Relaxed structures from a DFT study of the reaction Si2Cl6* → 2 SiCl3* on Ni-terminated δ-Ni2Si(100) (axes b < a < c) precovered with 3.8 Cl per nm²

They can include metastable forms and reference structures, such as a clean host or a free molecule. Learned potentials proposed many of the starting structures, and made any amorphous part.

A slab (Cl4Ni48Si24), relaxed in rev-vdW-DF2 with the first 32 atoms held:
76
Lattice="10.2355 0 0 -0.551 10.2207 0 0 0 25" pbc="T T F"
Ni 0.311 1.679 6
Ni 7.85 4.234 6
Ni 5.154 6.789 6
Ni 2.457 9.344 6
Ni 4.737 0.949 6.646
Ni 2.041 3.504 6.646
Ni 9.58 6.059 6.646
Ni 6.883 8.614 6.646
Si 9.008 0.055 6.872
Si 6.311 2.61 6.872
Si 3.615 5.165 6.872
Si 0.918 7.72 6.872
Si 2.542 1.332 7.232
Si -0.155 3.887 7.232
Si 7.384 6.443 7.232
Si 4.687 8.998 7.232
Ni 8.507 2.226 7.459
Ni 5.81 4.782 7.459
Ni 3.114 7.337 7.459
Ni 0.417 9.892 7.459
Ni 6.777 0.401 8.104
Ni 4.081 2.956 8.104
Ni 1.384 5.511 8.104
Ni 8.923 8.067 8.104
Ni 0.762 2.154 8.508
Ni 8.3 4.709 8.508
Ni 5.604 7.264 8.508
Ni 2.907 9.819 8.508
Ni 9.268 0.329 9.154
Ni 6.571 2.884 9.154
Ni 3.874 5.439 9.154
Ni 1.178 7.994 9.154
Si 4.989 1.224 9.329
Si 9.841 6.325 9.329
Si 7.135 8.88 9.322
Si 2.3 3.777 9.355
Si 8.752 2.488 9.775
Si 6.039 5.037 9.793
Si 3.357 7.579 9.793
Si 0.665 10.151 9.775
Ni 2.786 1.59 9.925
Ni 0.09 4.146 9.925
Ni 7.629 6.697 9.912
Ni 4.929 9.256 9.912
Ni 7.205 0.881 10.556
Ni 4.495 3.443 10.553
Ni 1.848 5.952 10.553
Ni 9.379 8.52 10.556
Ni 7.867 4.236 11.032
Ni 5.239 6.88 10.998
Ni 2.458 9.361 11.031
Ni 0.287 1.654 11.058
Ni 4.729 0.869 11.574
Ni 1.969 3.428 11.587
Ni 9.5 6.046 11.574
Ni 6.886 8.618 11.593
Si 8.982 0.028 11.958
Si 6.224 2.566 12.036
Si 0.879 7.631 12.037
Si 3.487 5.03 12.224
Si 2.542 1.278 12.253
Si -0.209 3.885 12.252
Ni 5.739 4.772 12.281
Si 7.379 6.496 12.3
Ni 3.107 7.265 12.28
Si 4.741 8.996 12.3
Ni 8.479 2.228 12.443
Ni 0.42 9.865 12.442
Ni 4.043 2.871 12.88
Ni 1.301 5.469 12.88
Ni 6.809 0.438 12.988
Ni 8.957 8.1 12.988
Cl 6.655 5.675 14.234
Cl 3.958 8.229 14.233
Cl 7.88 1.6 14.559
Cl -0.176 9.233 14.559
